Simulation summary

With DFT (PBEsol), we obtain for MgZnSe2 in I-42d a mass per unit volume of 4.245 g/cm³, an average nearest-neighbour interatomic distance of 2.477 Å, a cell length a of 5.805 Å, a length of lattice vector c of 11.50 Å and an avg. NN distance at the Mg site (4 neighbors) of 2.567 Å.
Calculations on WTiAl10 intermetallic in P312, trigonal with r2SCAN meta-GGA yield a mass per unit volume of 4.480 g/cm³, an average nearest-neighbour interatomic distance of 2.757 Å, a cell length a of 4.897 Å, a length of lattice vector c of 8.953 Å and an avg. NN distance at the Ti site (12 neighbors) of 2.808 Å.